Calculated properties

compound; space group; system; theory; remark; result; lab value
trigonal lanthanum lutetium oxide; P3m1; -; MACE-MPA-0 (machine-learned potential); -; "elastic constant C11 169.3 GPa; elastic constant C12 150.2 GPa; elastic constant C13 74.79 GPa; elastic constant C33 147.1 GPa; elastic constant C44 49.57 GPa"; -
cubic SnCo2Ag; F-43m; -; MACE-MPA-0 (machine-learned potential); -; "elastic constant C11 119.9 GPa; elastic constant C12 137.2 GPa; elastic constant C44 -154.3 GPa"; -
trigonal HgSiNAs; P3m1; in the HgSiNP lattice; MACE-MPA-0 (machine-learned potential); -; "elastic constant C11 167.7 GPa; elastic constant C12 105.1 GPa; elastic constant C13 98.50 GPa; elastic constant C33 210.8 GPa; elastic constant C44 -20.08 GPa"; -
tetragonal NaTlI2; P4/mmm; -; DFT-PBEsol; doubtful: the cell is unstable against strain in DFT; "elastic constant C11 44.15 GPa; elastic constant C12 7.65 GPa; elastic constant C13 9.19 GPa; elastic constant C33 46.73 GPa; elastic constant C44 -13.12 GPa"; -
trigonal InAuSeTe; P3m1; -; DFT-PBE; doubtful; "elastic constant C11 56.73 GPa; elastic constant C12 58.06 GPa; elastic constant C13 16.20 GPa; elastic constant C33 45.01 GPa; elastic constant C44 5.35 GPa"; -
cubic elemental tantalum; Fm-3m; -; DFT-PBE; doubtful: the cell is unstable against strain in DFT; "elastic constant C11 100.7 GPa; elastic constant C12 223.4 GPa; elastic constant C44 55.83 GPa"; -
fcc elemental iron; -; -; CHGNet 0.3.0 (machine-learned potential); not the ground state; "elastic constant C11 32.58 GPa; elastic constant C12 54.37 GPa; elastic constant C44 67.34 GPa"; C11 154 GPa (γ (fcc), single crystal, 1428 K, adiabatic, approximate), C12 122 GPa (fcc, 1428 K), C44 77 GPa (fcc, 1428 K)
hexagonal Cu3Pt2; P63/mmc; -; DFT-PBE; doubtful: the cell is unstable against strain in DFT; "elastic constant C11 101.0 GPa; elastic constant C12 136.5 GPa; elastic constant C13 121.8 GPa; elastic constant C33 231.2 GPa; elastic constant C44 42.86 GPa"; -